Calculated properties

Formula & System & Functional & Remark & Shortest bond length between an S atom of the adsorbate and an Au atom of the surface [Å] & Largest-magnitude change in S-H bond length on adsorption (signed) [Å] \\
\hline
adsorbed H2S on bare Au(111) & coverage 0.86 per nm², intact & r2SCAN+rVV10 & the real surface's reconstruction is left out & 2.65 & 0.005 \\